Simulation summary

- HfTa2AlC2 (P63/mmc), B substituting for C, 1 in 16: PET-OMAD-S (machine-learned potential) substitutional energy 0.73 eV
- Mg2GaPN4 (Pmn21, No. 31): LDA electron effective mass m* 0.33 m_0
- RuCu3Al6 intermetallic (P3m1, No. 156), In-for-Al substitution (site 1 of 6), substitution level 1/18: PET-OMAD-S (machine-learned potential) substitutional energy 0.63 eV
- scandium indium aluminum nitride (Sc2InAl2N5) (Imm2, No. 44), (010) slab, d_slab = 8.8 Å: r2SCAN+D3(BJ)-ATM electron affinity 2.32 eV
- L12 TiIr3, As-for-Ir substitution, substitution level 1/24: r2SCAN unit cell dimension a 3.855 Å, mean dopant–neighbour distance over the 12 closest atoms 2.762 Å, ΔV_atom/V_atom 0.266 %
- gold gallium telluride (AuGa5Te8) (P-42m, No. 111): PBEsol unit cell dimension a 5.896 Å, c-axis lattice parameter 12.05 Å
- nickel hafnium arsenide (NiHfAs2) (P4/nmm, No. 129), (100) slab, d_slab = 5.7 Å: HSE06 (remark: doubtful: it includes the strain energy of another functional's geometry) γ_surf 1.46 J/m2
- indium gallium antimonide (In2Ga3Sb5) (F222, No. 22), Hg-for-Ga substitution (site 2 of 2), substitution level 1/9: PBEsol+D3 (remark: doubtful: it includes the strain energy of another functional's geometry) substitutional energy 0.81 eV